First-principles data

We ran r²SCAN+rVV10 on orthorhombic Sr2CdSb2 (space group No. 36) and found that its theoretical band gap is 1.0 eV.
We ran GGA-PBEsol on the (310) surface of HgZn10Tl (space group I41/amd) and found that its surface energy is 0.7 J/m2.
When monoclinic LiLa2O2(AsO4) (space group No. 13) is calculated with r²SCAN, the net magnetic moment is 0.0 μB/atom.
We ran GGA-PBEsol on tetragonal CaZr2NbIn2 (space group No. 123) and found that its bulk modulus is 75 GPa.
When the (100) surface of HfTiNb2 (space group F-43m) is calculated with GGA-PBEsol, the surface energy is 2.0 J/m2.
When HfTa3Nb4 (space group Im-3m) is calculated with r²SCAN, the volume is 18 Å³/atom.
We ran r²SCAN+rVV10 on orthorhombic WMoTe2S2 (space group No. 31) (remark: without scattering by electrons) and found that its lattice thermal conductivity along a at 300 K by the Boltzmann equation in r2SCAN is 17.80 W/(m K), its lattice thermal conductivity along b at 300 K by the Boltzmann equation in r2SCAN is 14.73 W/(m K), its lattice thermal conductivity along c at 300 K by the Boltzmann equation in r2SCAN is 2.10 W/(m K), its mean lattice thermal conductivity with one isotope of each element at 300 K by the Boltzmann equation in r2SCAN is 11.86 W/(m K) and its lattice thermal conductivity in its best direction at 300 K by the Boltzmann equation in r2SCAN is 17.80 W/(m K).
When monoclinic Ba4Ca2Sn9O24 (space group No. 12) is calculated with HSE, the theoretical least direct gap is 4.20 eV.